Simulation summary

Q: What does r2SCAN+rVV10 give for cubic AlCs2F6Li (space group Fm-3m, #225)?
A: The total magnetic moment per atom is 0.0 μB/atom.